First-principles data

pristine Cu$_{2}$O(111), surface Cu atom (bonded to 2 H and O, and to Si of the adsorbate; 0.3 Å below the adsorbate-free surface's top heavy atom) beside reacted SiH2(NEt2)2 (split into C8H21N2Si (on Cu and O) and H (on Cu)), coverage 0.81 per nm² | r2SCAN ΔSCF on r2SCAN+rVV10 geometries (remark: its lab check passed, but had no case like this; another termination may be more stable; the surface is metastable, as it has a lower form; includes a rearrangement of the slab; other products may be lower; less sure for a transition metal in a compound) | E$_{B}$(Cu 2p3/2) − E$_{B}$(substrate Cu 2p3/2): 0.71 eV | Cu 2p3/2 core-level shift excluding final-state screening, relative to the same line of the substrate: 0.19 eV | core-hole screening contribution to the Cu 2p3/2 BE shift relative to the substrate signal: 0.52 eV